Simulation summary

When Fe substituting for Ni (next to 9 Ni and 3 Pt) in Pt3Ni5 (C2/m) (1 in 15) is calculated with HSE06 hybrid DFT (remark: doubtful: the cells may be in different spin or electronic states, so their differences needn't come from the stated change), the substitution energy E_sub is -0.32 eV.

We ran PET-OMAD-S (machine-learned potential) on a silver-for-copper substitution (next to 4 Al, 1 Cu and 3 Ni) in Al2Cu3Ni3 (#160) (1 in 12) and found that its substitution energy E_sub is 0.71 eV.

When a molybdenum-for-vanadium substitution in S4V3 (#176) (1 in 12) is calculated with PET-OMat-S (machine-learned potential), the substitution energy E_sub is 0.75 eV.

We ran HSE06 hybrid DFT on an indium-for-palladium substitution (site 1 of 3) in Ge3La2Pd4Si (#115) (1 in 16) and found that its substitution energy E_sub is 0.73 eV.

When a cobalt-for-aluminum substitution (site 1 of 3) in Al5Rh4Ta (#123) (1 in 20) is calculated with GGA-PBEsol, the substitution energy E_sub is 2.52 eV.

We ran r2SCAN meta-GGA on a palladium-for-rhodium substitution in GePtRh (#216) (1 in 8) and found that its substitution energy E_sub is -0.02 eV.

When O substituting for C in HfZr2CN2 (I4/mmm) (1 in 5) is calculated with r2SCAN meta-GGA (remark: doubtful), the substitution energy E_sub is -2.82 eV.

When an yttrium substitutional in W (#229) (1 in 32) is calculated with r2SCAN+SOC, the substitution energy E_sub is 2.36 eV.

We ran HSE06 hybrid DFT on a lead-for-arsenic substitution (site 1 of 3) in As4IrNi3Y2 (#115) (1 in 16) and found that its substitution energy E_sub is 1.91 eV.

When a selenium-for-iodine substitution (site 2 of 3) in Ge3I5La6 (#2) (1 in 10) is calculated with rev-vdW-DF2 (remark: doubtful: it includes the strain energy of another functional's geometry), the substitution energy E_sub is 0.52 eV.

We ran AM05 on a silicon-for-phosphorus substitution (next to 4 Ga) in Al2Ga4N3P3 (#3) (1 in 6) (remark: doubtful: it includes the strain energy of another functional's geometry) and found that its substitution energy E_sub is 1.95 eV.

When a barium-for-magnesium substitution (12-fold site) in B7Mg (#74) (1 in 4) is calculated with DFT-LDA (remark: doubtful: it includes the strain energy of another functional's geometry), the substitution energy E_sub is 7.26 eV.